Simulation summary

| Compound | System | Functional | Remark | C_Q(¹⁷O) [MHz] | Asymmetry parameter η of the electric field gradient tensor |
|---|---|---|---|---|---|
| amorphous InGaZnO4 of low density (5.53 g/cm³) | O atom (bonded to 1 Ga and 2 Zn; to 2 Ga and 2 Zn without the defect; 3.28 Å from the defect) at interstitial H (charge +1; as a hydroxyl; nearest metals Zn at 2.5 Å, Zn at 2.5 Å, In at 2.8 Å, Zn at 3.4 Å and In at 3.5 Å) | r2SCAN | such values missed their lab check; a learned potential made the glass | 3.28 | 0.77 |